First-principles data

SrAl₄ (#139), neutral Sr monovacancy, supercell size: 45 atoms by r2SCAN -> DOS near E_F (about ±0.4 eV) 0.263 states/eV per atom
L12 LaPb₃(111) surface, d_slab = 5.7 Å by SevenNet-0 (machine-learned potential) -> surface energy per unit area 0.37 J/m^2